Computed values

orthorhombic ordered In0.2Ga0.6Al0.2P0.6As0.4 in C222, no. 21 by PET-OMAD-S (machine-learned potential) → atomic volume 22 Å3/atom
NiMo3Al2B4 in Cm by SOGGA → formation energy from the elements -0.4 eV per atom
tetragonal ordered CaPd2Ge1.5Si0.5 in P-4m2, no. 115, neutral native Si interstitial, pure-element reservoirs, 30-atom supercell by r2SCAN (remark: doubtful) → defect formation energy 1.6 eV
orthorhombic ordered Hf0.5Zr0.5AsS (100) in Imm2, no. 44, 3.6-Å-thick slab by r2SCAN+SOC (remark: doubtful: it includes the strain energy of another functional's geometry) → surface formation energy 1.0 J/m2
PdPt3O2Cl4 in C2/m by PBEsol → hole conductivity effective mass (directional harmonic mean) 1.608 m_e, mixing enthalpy with respect to I41/amd Pd2OCl2 and I41/amd Pt2OCl2 -2.700 meV per atom
orthorhombic Co6Ni3Cu in Amm2, no. 38 by EAM (force field) → lowest zone-center optical phonon frequency (negative if imaginary) 131.6 cm-1
θ-CuGa2 in P4/mmm by HSE06 (remark: doubtful: it includes the strain energy of another functional's geometry) → formation energy from the elements -0.1 eV per atom
tetragonal Zr4IrGa in P4/mcc, no. 124, neutral vacancy on the Zr sublattice, 24-atom supercell by HSE06 → D(E) averaged from about 0.4 eV below to about 0.4 eV above EF 0.861 states/eV per atom
rhombohedral LaAuS2 in R-3m, no. 166, Pt incorporated on the Au sublattice, sublattice concentration 1/7 by mTASK → theoretical maximum gap around the Fermi energy 2.764 eV, theoretical electronic gap between occupied and empty levels 0.000 eV
AgCuAl6 in Fm-3m by LDA+U (remark: doubtful) → D(E) averaged from about 0.4 eV below to about 0.4 eV above EF 0.394 states/eV per atom
TiMo2Al2, (100) surface slab, roughly 10 angstroms thick, using the ordered phase's crystallographic axes, outermost aluminum atoms replaced by germanium by BEEF-vdW → D(E) averaged from about 0.2 eV below to about 0.2 eV above EF 0.780 states/eV per atom
orthorhombic CuGeO3, Pt incorporated on the Ge sublattice, sublattice concentration 1/8 by PBEsol (remark: not the ground state; doubtful: it includes the strain energy of another functional's geometry) → substitution energy 3.9 eV
Cu3Au-type MnPt3 (311), 3.5-Å-thick slab by PBEsol+DMFT → max. long-lived d moment (PM state) 4.197 μB, largest instantaneous d-shell magnetic moment 4.267 μB
NiAs-type BaO (10-10) in P6_3/mmc, no. 194, 13.0-Å-thick slab by HISS → theoretical energy band gap 2.2 eV; vs experiment: bulk BaO (rocksalt, Fm-3m): band gap 4.0 eV
monoclinic EuTiO3Cl (100) in C2/m, no. 12, 9.3-Å-thick slab by HSE06 (remark: doubtful) → theoretical energy band gap 2.8 eV
RuSn2 in I4/mcm by SCAN → D(E) averaged from about 0.4 eV below to about 0.4 eV above EF 0.619 states/eV per atom
monoclinic SnGeZrF8 in Cm, no. 8 by rev-vdW-DF2 → atomic volume 17 Å3/atom
NaVO2F2 in P21, Ta substituting for V, 1 in 4 by PBEsol → substitution energy -1.7 eV
CsNaPbF6 in P312, neutral H interstitial, 27-atom cell by evGW0@r2SCAN (remark: doubtful) → theoretical maximum gap around the Fermi energy 4.237 eV
chalcopyrite ZnSnP2, Ti incorporated on the Sn sublattice, sublattice concentration 1/10 by HSE06+SOC → theoretical maximum gap around the Fermi energy 1.914 eV, theoretical electronic gap between occupied and empty levels 1.914 eV; vs experiment: undoped ZnSnP2 (I-42d): band gap 1.66 eV (298 K, direct)
orthorhombic AsO2 in Pnma, no. 62, freestanding sheet, thickness 1 layer by HSEsol → theoretical energy band gap 5.5 eV
monoclinic Pd3Ag8 (100) in C2/m, no. 12, 8.6-Å-thick slab by mBEEF (remark: doubtful: it includes the strain energy of another functional's geometry) → surface formation energy 1.0 J/m2
MoPtPdNi in P4mm, neutral Pt-on-Ni antisite, 32-atom cell, from the pure elements by r2SCAN → defect formation energy -0.4 eV
Fr3Bi, (110) surface slab, ~10 Å thick, outermost Fr replaced by Na by PBEsol → work function Φ 2.9 eV
orthorhombic Sc5Sb4Bi in Immm, no. 71, Sn incorporated on the Sb sublattice (site 2 of 2), 25% Sn-doped by PBEsol → D(E) averaged from about 0.4 eV below to about 0.4 eV above EF 0.356 states/eV per atom
monoclinic InGa3Al2P6 (100) in C2, no. 5, 17.6-Å-thick slab by PBEsol+D3(BJ) (remark: doubtful: it includes the strain energy of another functional's geometry) → surface formation energy 1.2 J/m2
cubic MgLaRh4 in F-43m, no. 216, neutral Rh-on-La antisite, pure-element reservoirs, 24-atom supercell by PBEsol → defect formation energy 2.9 eV
rhombohedral Sc7CBr12 in R3, no. 146, Cl incorporated on the Br sublattice (site 3 of 4), sublattice concentration 1/24 by PET-MAD-S 1.6 (machine-learned potential) → substitution energy -0.5 eV
cubic Cs2TlMnCl6 (110) in Fm-3m, no. 225, 14.9-Å-thick slab by r2SCAN+rVV10 → work function Φ 5.6 eV
MoPt2Si2Ge in Pmc21, (010) surface, 9.3 Å film by r2SCAN → work function Φ 4.2 eV
monoclinic KOsOBr4 in C2/m, no. 12 by HSE06+D3(BJ) → D(E) averaged from about 0.2 eV below to about 0.2 eV above EF 0.066 states/eV per atom, spin polarization near the Fermi level 81.26 %, highest spin magnetic moment among all atomic sites 0.419 μB
monoclinic La2FeAlO6 in C2/m, no. 12 by PBEsol+DMFT (remark: not the ground state) → max. long-lived d moment (PM state) 4.682 μB, largest instantaneous d-shell magnetic moment 4.710 μB